Computed values

We ran PBE0-D3(BJ) on r2SCAN+rVV10 geometries on one Ar atom in silicon-rich a-SiN:H ([H] = 13 at.%, cell composition Si$_{52}$N$_{56}$H$_{16}$) (remark: not checked against measurements; the glass is a bond-switching model) and found that its dissolution energy at the most favourable site (referenced to the free gas, negative for binding, 5-cell median) is -0.02 eV.